{"formula": "LaYAl2O6", "sg": "R32", "case": "+1% uniaxial strain along [0001]", "xc": "RPBE", "calculated energy band gap [eV]": 4.58}